Within r2SCAN+rVV10, (cyclopentadienyl)tris(dimethylamido)hafnium adsorbed on TiN(111) with F adsorbed at full coverage in the would-be N positions of the next layer (in-plane cell area 0.93 nm²) is found to have a shortest adsorbate–surface H–F distance (H of the adsorbate, F of the surface) of 2.42 Å and a q_Bader of the adsorbed molecule of 0.05 e.